Computed values

Crystal & Space group & Case & Functional & Result & expt. \\
\hline
fcc elemental ruthenium & - & - & DFT-LDA & VRH Poisson's ratio 0.248; v$_L$ (polycrystal) 7.102 km/s; polycrystalline transverse sound velocity 4.110 km/s; θ$_D$^el 576.5 K & Ru (hcp, P63/mmc): Poisson's ratio 0.25, longitudinal speed of sound 6530 m/s (293 K), transverse speed of sound 3740 m/s, or 3.74 km/s; Ru (hexagonal, P63/mmc): Debye temperature 600 K \\
Ag$_3$Ti & Pm-3m, no. 221 & - & GGA-PBEsol & formation energy 0.21 eV/atom & - \\
MoSe$_8$W$_3$ & Pmm2, no. 25 & +1.5% (010) biaxial strain & PET-OMAD-S+D3(BJ) (machine-learned potential) & E$_{strained}$ − E$_{unstrained}$ 6.490 meV per atom; average in-plane stress (tensile positive) 3.601 GPa & - \\
GeO$_4$Si & Cmmm, no. 65 & -0.8% (001) biaxial strain & SevenNet-l3i5 (machine-learned potential) & lowest zone-center optical phonon frequency (negative if imaginary) 186.3 cm-1 & - \\